Computed values

AgCu3O2 in Cmce, +2% uniaxial strain along [100] by WC => calculated energy gap 0.48 eV